According to optB88-vdW, a gallium-on-molybdenum substitution in scheelite-type strontium molybdate(VI) [I41/a, tetragonal] (1 out of 4) has a net spin moment of the cell of 3 μB and a largest spin moment on one atom of 0.655 μB.

According to r²SCAN, a neutral lithium-on-chromium antisite in CrLi2NaO4 [I-42m, tetragonal] (supercell of 32 atoms) (remark: doubtful: the moment doesn't fit the electron count, so bands are partly filled on this k-mesh) has a net spin moment of the cell of 2.273 μB and a largest spin moment on one atom of 0.548 μB.

At the r²SCAN+D3(BJ) level, an antimony-on-selenium substitution (next to 1 Cu and 1 Nb) in NbCu2KSe4 [Pm, monoclinic] (1 out of 16) shows a net spin moment of the cell of 1 μB and a largest spin moment on one atom of 0.244 μB.

At the TM level, an iron-on-silicon substitution in thortveitite-type YPS (1 out of 6) shows a net spin moment of the cell of 4 μB and a largest spin moment on one atom of 3.061 μB.

According to GGA-PBEsol, a neutral vacancy on the manganese sublattice in Ga2MnV3C2 [P3m1, trigonal] (supercell of 32 atoms) (remark: doubtful) has a net spin moment of the cell of 3.069 μB.

According to AK13, neutral copper at an interstitial site in ZrBa2GeO6 [Fm-3m, cubic] (supercell of 40 atoms) (remark: doubtful: the moment doesn't fit the electron count, so bands are partly filled on this k-mesh) has a net spin moment of the cell of 0.792 μB and a largest spin moment on one atom of 0.235 μB.

At the HSE level, a neutral vacancy on the nickel sublattice (site 1 of 5) in CuNi14Cr [P4/mmm, tetragonal] (supercell of 32 atoms) (remark: doubtful: the cells may be in different spin or electronic states, so their differences needn't come from the stated change) shows a net spin moment of the cell of 28.97 μB and a largest spin moment on one atom of 3.266 μB.

According to r²SCAN, a lutetium-on-hafnium substitution in Nb3HfO6 [R-3, rhombohedral] (1 out of 4) (remark: doubtful: the moment doesn't fit the electron count, so bands are partly filled on this k-mesh) has a net spin moment of the cell of 0.778 μB and a largest spin moment on one atom of 0.064 μB.

At the r²SCAN+D4 level, Cd substituting for Ag in Ag2HgO4 [I41/a] (1 in 8) shows a net spin moment of the cell of 1 μB and a largest spin moment on one atom of 0.201 μB.

At the GGA-PBEsol level, a tin-on-zinc substitution (6-fold site) in dizinc titanate (Zn2TiO4) [P4322, tetragonal] (1 out of 8) (remark: doubtful: the moment doesn't fit the electron count, so bands are partly filled on this k-mesh) shows a net spin moment of the cell of 0.772 μB and a largest spin moment on one atom of 0.225 μB.

At the GGA-PBEsol level, a neutral vacancy on the nickel sublattice (4-fold site) in nickel metasilicate (NiSiO3) [C2/c, monoclinic] (supercell of 40 atoms) (remark: doubtful: the moment doesn't fit the electron count, so bands are partly filled on this k-mesh) shows a net spin moment of the cell of 15.18 μB and a largest spin moment on one atom of 1.744 μB.

According to GGA-PBEsol, a neutral Rb-on-Sr antisite in Rb2SrCaAs2 [P-4m2] (24-atom cell) has a net spin moment of the cell of 1 μB and a largest spin moment on one atom of 0.073 μB.